TaSn2TiSe8 (P2/m, no. 10) by SOGGA (remark: doubtful: it includes the strain energy of another functional's geometry) → E_f -0.60 eV per atom
Sr4Mn3ReSi4 (I-42m) by PET-OMat-S (machine-learned potential) → E_f -0.31 eV per atom
Fe2CaC2 (Fddd, no. 70) by PET-OMat-S (machine-learned potential) → E_f -0.17 eV per atom
AlW3Mo2 (Cm, no. 8) by HSE → E_f -0.03 eV per atom
PoSe3 (Im-3m, no. 229) by HSE (remark: doubtful: it includes the strain energy of another functional's geometry) → E_f 0.28 eV per atom
NbZrLaN3 (P2_1/m, no. 11) by mBEEF (remark: doubtful: it includes the strain energy of another functional's geometry) → E_f -1.54 eV per atom
Sn3Pd4Mg2 (C2/m, no. 12) by GGA-PBEsol → E_f -0.63 eV per atom
Cu2Mg2Ca (I4/mmm, no. 139) by r²SCAN+D3(BJ)-ATM → E_f -0.06 eV per atom